Calculated properties

## initially clean Ge(100)-p(2×2) with buckled dimers after adsorption of 12.5 O atoms per nm², reaction H2O(g) → O(surface) + H2(g), 1.28 nm² cell
rev-vdW-DF2//r2SCAN+rVV10 results
remark: r2SCAN+rVV10 missed its lab check on metals; a rebuilt layer, which a real surface needn't reach
mean reaction energy (from zero up to this coverage): -0.22 eV

## Σ21 (541)[-111] symmetric tilt grain boundary in CsCl-type RuAl
RPBE results
remark: not checked against measurements
grain boundary energy: 1.439 J/m²

## zinc-blende GaAs (F-43m), La on Ga's site, neutral, La relaxed off the site
r²SCAN results
distance from La to As (the 3 nearest As among the neighbors of La and of its starting site): 2.79 Å
distance from La to As (the 4th nearest As among the neighbors of La and of its starting site): 3.14 Å

## gas-phase ion-pair formation e⁻ + Rh(MeCp)(C4H6) → Rh(MeCp)⁻ + 1,3-C4H6⁺ + e⁻, ligand: butadiene
B2GP-PLYP-D3(BJ)//ωB97X-D3(BJ) results
remark: not checked against measurements; the double hybrid and the other functionals disagree
thermochemical threshold energy at 0 K: 12.03 eV

## aqueous Si(OSiH3)(OH)2-OSiH3 + H2SO4 reaction (Si–O cleavage, SiO2 cluster model), 3 further explicit waters, etchant at 1 mol/L, its parts already together, associative path
ωB97M-V/C-PCM//B3LYP-D4 results
remark: this method missed its lab check
Gibbs energy of the reactant complex relative to the separated reactants (25 °C): 11.9 kJ/mol
Gibbs energy of the first transition state relative to the separated reactants (Si-O forms and 2 H transfers, 25 °C): 73.9 kJ/mol
Gibbs energy of the intermediate relative to the separated reactants (adduct, 25 °C): 65.0 kJ/mol
Gibbs energy of the second transition state relative to the separated reactants (Si-O breaks, 25 °C): 68.2 kJ/mol
Gibbs energy of the product complex relative to the separated reactants (25 °C): 34.0 kJ/mol

## selenium–indium neutral-atom pair in isolation, lowest electronic state found, spin-unrestricted
scalar-relativistic r2SCAN results
remark: the basis may hold a barely bound electron too tightly
expectation value of S² (0.4 Å apart): 0.98

## carbon dangling bond back-bonded to three silicon atoms near the interface of SiO2 on the polar basal faces of 4H-SiC (model #2), 0.8 Å into the 4H-SiC from interface 2, the C face, (000-1), of 4H-SiC against SiO2, total charge 0, reaction: C• + H2 → C-H + H
RPBE results
remark: one path at one site in one model; the same calculation in HSE06 missed its lab check
energy of the initial state relative to the neutral dangling bond alone and H2 in the gas: 0.33 eV
energy of the transition state relative to the neutral dangling bond alone and H2 in the gas: 0.78 eV
energy of the final state relative to the neutral dangling bond alone and H2 in the gas: 0.50 eV
reaction energy from separated reactants to separated products: 0.29 eV

## one Cr atom on free-standing monolayer 1H-NbS2 with one S vacancy in the upper face, where it lands from below
rev-vdW-DF2 results
Bader charge of Cr: 0.90 e
shortest Cr-S distance: 2.19 Å
shortest Cr-Nb distance: 2.86 Å